Task: estimate the LAK on r²SCAN geometries result for an O atom (bonded to 1 Ga and 2 Zn; to 1 Ga and 3 Zn without the defect; 2.69 Å from the defect) at an O vacancy holding two H (charge +2; as one H on metal and a hydroxyl; the missing O was bonded to 1 In, 1 Ga and 1 Zn; nearest metals Ga at 1.8 Å, In at 2.4 Å, Zn at 2.5 Å, Zn at 3.0 Å and Ga at 3.6 Å) in InGaZnO4 in the amorphous phase (remark: such values missed their lab check; a learned potential made the glass).
Answer: ¹⁷O quadrupole coupling C_Q (eQV_zz/h) 3.70 MHz